GFN1-xTB (tight binding) predicts that NbMoWReS8 (Pmm2, #25) (remark: doubtful: it relaxed to a cell whose proportions differ from the given one's by over 8%) has a volume of 16.9 Å³ per atom.